Simulation summary

| crystal | symmetry | theory | result |
|---|---|---|---|
| colquiriite-type LiSAF | - | r2SCAN meta-GGA | Li root mean square displacement (1D RMSD) at 298 K 0.124 Å; Sr root mean square displacement (1D RMSD) at 298 K 0.098 Å; Al root mean square displacement (1D RMSD) at 298 K 0.091 Å; F root mean square displacement (1D RMSD) at 298 K 0.128 Å |
| BiY3O7 | Cmcm, #63 | r2SCAN meta-GGA | Y root mean square displacement (1D RMSD) at 298 K 0.071 Å; Bi root mean square displacement (1D RMSD) at 298 K 0.054 Å; O root mean square displacement (1D RMSD) at 298 K 0.085 Å |
| SnBiSbO6 | P-31c, #163 | r2SCAN meta-GGA | Bi root mean square displacement (1D RMSD) at 298 K 0.078 Å; Sn root mean square displacement (1D RMSD) at 298 K 0.065 Å; Sb root mean square displacement (1D RMSD) at 298 K 0.061 Å; O root mean square displacement (1D RMSD) at 298 K 0.084 Å |
| Ba3HfV2O9 | C2 | r2SCAN+U | Ba root mean square displacement (1D RMSD) at 298 K 0.071 Å; Hf root mean square displacement (1D RMSD) at 298 K 0.054 Å; V root mean square displacement (1D RMSD) at 298 K 0.061 Å; O root mean square displacement (1D RMSD) at 298 K 0.078 Å |
| HfCu2Te3 | C2/m, #12 | r2SCAN meta-GGA | Cu root mean square displacement (1D RMSD) at 298 K 0.118 Å; Hf root mean square displacement (1D RMSD) at 298 K 0.090 Å; Te root mean square displacement (1D RMSD) at 298 K 0.095 Å |
| ScFeTeO6 | P4_2nm, #102 | r2SCAN+U | Fe root mean square displacement (1D RMSD) at 298 K 0.064 Å; Sc root mean square displacement (1D RMSD) at 298 K 0.065 Å; Te root mean square displacement (1D RMSD) at 298 K 0.050 Å; O root mean square displacement (1D RMSD) at 298 K 0.074 Å |
| InO(OH) | Pmn21 | r2SCAN meta-GGA | In root mean square displacement (1D RMSD) at 298 K 0.067 Å; O root mean square displacement (1D RMSD) at 298 K 0.077 Å; H root mean square displacement (1D RMSD) at 298 K 0.128 Å |
| VScLa2O6 | P2_1/c, #14 | r2SCAN+U | La root mean square displacement (1D RMSD) at 298 K 0.072 Å; Sc root mean square displacement (1D RMSD) at 298 K 0.061 Å; V root mean square displacement (1D RMSD) at 298 K 0.057 Å; O root mean square displacement (1D RMSD) at 298 K 0.083 Å |
| double perovskite Ba2MnWO6 | Fm-3m | r2SCAN+U | Ba root mean square displacement (1D RMSD) at 298 K 0.081 Å; Mn root mean square displacement (1D RMSD) at 298 K 0.073 Å; W root mean square displacement (1D RMSD) at 298 K 0.056 Å; O root mean square displacement (1D RMSD) at 298 K 0.094 Å |
| MnSn2O6 | P42/mnm | r2SCAN+U | Mn root mean square displacement (1D RMSD) at 298 K 0.051 Å; Sn root mean square displacement (1D RMSD) at 298 K 0.053 Å; O root mean square displacement (1D RMSD) at 298 K 0.072 Å |
| LiSb2F7 | Pnma, #62 | r2SCAN+rVV10 | Li root mean square displacement (1D RMSD) at 298 K 0.131 Å; Sb root mean square displacement (1D RMSD) at 298 K 0.106 Å; F root mean square displacement (1D RMSD) at 298 K 0.151 Å |
| KSCN (potassium thiocyanate) | Pbcm, #57 | r2SCAN meta-GGA | K root mean square displacement (1D RMSD) at 298 K 0.171 Å; C root mean square displacement (1D RMSD) at 298 K 0.153 Å; N root mean square displacement (1D RMSD) at 298 K 0.179 Å; S root mean square displacement (1D RMSD) at 298 K 0.171 Å |